Computed values

1. amorphous In-Ga-Zn-O (In:Ga:Zn = 4:1:1), In atom (with a share of the trapped electrons; neighbours O at 2.12, 2.20, 2.28 and 2.36 Å; nearest metal In at 3.16 Å; 1.87 Å from the defect) at an O vacancy holding one H (charge -1; as H on metal; the missing O was bonded to 4 In; nearest metals In at 1.9 Å, In at 1.9 Å, In at 2.2 Å, In at 2.7 Å and In at 3.9 Å): r2SCAN meta-GGA (remark: such values missed their lab check, which had only other elements; a learned potential made the glass; it may ionize in a larger cell; metals trap two of the electrons, and in HSE06 such forms are almost never as stable as charge +1) quadrupole coupling C_Q of ¹¹⁵In -241 MHz, field-gradient asymmetry η 0.69
2. zinc blende ZnO with Hf on 2.08% of the cation sites and compensating vacancies on 2.08% of the cation sites, stress-free, one quasi-random Zn46HfO48 cell: r2SCAN meta-GGA (remark: not checked against measurements) lattice constant a 4.563 Å
3. atomic O coadsorbed with 3.6 preadsorbed PF3 per nm² on Mo(110), 1.12 nm² cell: rev-vdW-DF2 net Bader charge on the adsorbate -1.06 e, work function change on adsorption 0.19 eV, highest harmonic wavenumber of the adsorbate 496 cm-1
4. hexagonal Ti2AlC (space group No. 194), Sn atom occupying a Ti lattice site: optB86b-vdW on r2SCAN geometries (remark: not checked against measurements) solution energy (against bulk Sn and bulk Ti) 3.43 eV
5. net reaction TiF4(g) + 3Si2H6(g) = TiSi2(s) + SiF4(g) + 3H2(g) + 3SiH4(g): ωB97M-V with measured sublimation enthalpies and rev-vdW-DF2's formation energy of the solid (remark: this method missed its lab check) reaction enthalpy at 298 K -3.07 eV
6. amorphous InGaZnO4 (cooled at 3 K/ps), O atom (bonded to 2 In, 1 Ga and 1 Zn at 1.86 to 2.30 Å), defect-free, quenched sample 6: HSE06 on r2SCAN geometries (remark: such values missed their lab check; a learned potential made the glass) quadrupole coupling C_Q of ¹⁷O -3.21 MHz
7. α-aluminum oxide (space group No. 167), vacant O site adjacent to a N atom occupying an O lattice site, net spin 1 μB at charge +2 and 0 μB at charge +1, in a metastable form at charge +1: r2SCAN meta-GGA (remark: such barriers missed their lab check, and real ones can be far lower) classical capture barrier from the configuration-coordinate curves (hole capture at charge +1) 0.00 eV, Marcus capture barrier (hole capture at charge +1) 0.01 eV
8. hafnon (hafnium silicate), Ti atom occupying a Hf lattice site, charge +1, spin 1/2, about C1 symmetry, nucleus: Ti with 7 O at 1.93 to 2.23 Å, part of the defect, 2.82 Å from the atom with the most spin: HSE06 hybrid DFT net spin on the atom (in its Voronoi cell) -0.007 electrons, net p spin on the atom (in its PAW sphere) -0.001 electrons, net d spin on the atom (in its PAW sphere) -0.007 electrons
9. monoclinic zirconium dioxide (space group No. 14), vacant O site adjacent to a Cl atom occupying an O lattice site, charge 0, spin 1/2, on the O site with 3 Zr at a mean 2.09 Å and the O site with 3 Zr at a mean 2.09 Å, about C1 symmetry, nucleus: Zr with 6 O at 2.03 to 2.32 Å, 4.01 Å from the atom with the most spin: PBEsol on HSE06 geometries (remark: hardly checked against measurements for such a metal; the orbital term is left out, and may be large; the isotropic part lacks core polarization) axial ⁹¹Zr hyperfine coupling b (A∥ = a + 2b) 0.67 MHz
10. N2H4 adsorbed on Ir(211) precovered with 1.6 acac per nm², 1.82 nm² cell, acac: acetylacetonate: RPBE//rev-vdW-DF2 (remark: the same calculation in rev-vdW-DF2 missed its lab check on clean surfaces; the layer rearranges into a higher form than its reference, and a lower one may exist; the layer has a lower arrangement that the search missed; the search may have missed a lower arrangement of the layer) adsorption energy (negative if bound) -1.48 eV
11. decomposition of surface-bound O3 to surface-bound O2 and O on Ru(0001) with 2.9 coadsorbed PF3 per nm², 1.02 nm² cell: harmonic transition-state theory on rev-vdW-DF2 (remark: this method missed its lab check on clean surfaces' barriers; an adsorbed state may be short-lived; only a state on top of the layer, and a chemisorbed one may have been missed; it may split as it lands; no saddle was found on the path) log10 of the forward rate constant in s⁻¹ (200 °C) 12.7, log10 of the forward rate constant in s⁻¹ (300 °C) 12.9, log10 of the forward rate constant in s⁻¹ (400 °C) 13.1
12. Si–H bond-breaking reaction of the model silicon cluster SiH(SiH3)(OH)-H with OH⁻ in water, 3 further explicit waters, etchant at 1 mol/L, associative path: ωB97M-V/SMD//B3LYP-D4 (remark: this method missed its lab check) electronic energy of the product complex relative to the separated reactants -128.8 kJ/mol
13. CdI2-type ZnBr2 on ZrSe2 in antiparallel AbC AcB stacking, sites lettered from the bottom, anions in capitals, strained to a common lattice: HSE06 on r2SCAN+rVV10 geometries (remark: not checked against measurements) valence band maximum relative to the vacuum above (at Γ) -6.032 eV, share of the valence band maximum on layer 1 from the bottom 100 %, share of the valence band maximum on layer 2 from the bottom 0.00 %, conduction band minimum relative to the vacuum above (at M) -4.935 eV, share of the conduction band minimum on layer 1 from the bottom 100 %, share of the conduction band minimum on layer 2 from the bottom 0.00 %
14. N on O's site near the interface of Al2O3 on Al0.25Ga0.75N(0001), 1.0 Å into the amorphous Al2O3 from interface 1, the Ga face, (0001), of Al0.25Ga0.75N against Al2O3, at a site bonded to 2 Al + 1 Ga: r2SCAN meta-GGA (remark: one site in one model; not converged with the cell's size; the same calculation in HSE06 missed its lab check) effective correlation energy U (charge 0) 1.78 eV
15. orthorhombic silicon carbodiimide nitride (space group No. 41), Pt interstitial: DD-RSH-CAM distance from the Pt atom to its nearest neighbour, N (charge +3) 2.06 Å, distance from the Pt atom to its nearest neighbour, N (charge +2) 2.06 Å, distance from the Pt atom to its nearest neighbour, N (charge +1) 2.14 Å, distance from the Pt atom to its nearest neighbour, C (charge 0) 2.02 Å, distance from the Pt atom to its nearest neighbour, C (charge -1) 1.93 Å, distance from the Pt atom to its nearest neighbour, C (charge -2) 2.00 Å
16. bixbyite indium(III) oxide (space group No. 206), As atom occupying an O lattice site, net spin 1 μB at charge +2 and 0 μB at charge +1: DD-r2SCAN (remark: it has rearranged away from the named sites; one charge is never the lowest (negative U); the host also self-traps holes; such values missed their lab check) vertical emission energy if radiative (hole capture at charge +1) 1.19 eV, vertical photoionization energy (hole release from charge +2) 2.85 eV